Calculated properties

Au2Al3 in P-3m1 (on the lattice of Pt2Al3) was studied in DFT-r2SCAN, where its density of states N(E) averaged over approximately E_F ± 0.2 eV equals 0.217 states/eV per atom, its intraband plasma frequency ω_p (isotropic average) equals 6.381 eV, its basal-plane Drude plasma energy ħω_p equals 6.747 eV, its c-axis unscreened plasma energy equals 5.579 eV, its orientation-averaged ρλ product equals 13.46 10⁻¹⁶ Ω m² and its ab-plane ρ × λ equals 12.10 10⁻¹⁶ Ω m². Within rSCAN, GaPd2La in R-3m, No. 166 (using the LaPd2Sn cell parameters) is found to have a density of states N(E) averaged over approximately E_F ± 0.2 eV of 0.549 states/eV per atom and a Fermi-surface average of v_F of 5.641 10⁵ m/s. Within MS-PBEl, BaCuSn in P63/mmc is found to have a density of states N(E) averaged over approximately E_F ± 0.2 eV of 0.822 states/eV per atom. Within OFR2, Nb3Ta2Ti in P4/mmm, No. 123 (uniaxial [110] strain of -3%) is found to have a density of states N(E) averaged over approximately E_F ± 0.2 eV of 1.639 states/eV per atom, a strain energy of 4.968 meV per atom and a uniaxial stress σ (positive in tension) of -2.862 GPa.